- Y-substituted wurtzite Al₀.₇₅Sc₀.₂₅N (8.33% cation-site substitution), (0001) film at +1% biaxial strain, one quasi-random Al32Sc12Y4N48 cell, single domain: r2SCAN (remark: the same calculation in r2SCAN+rVV10 missed its lab check) piezoelectric constant d33,f of a clamped film (along its normal) 12.40 pm/V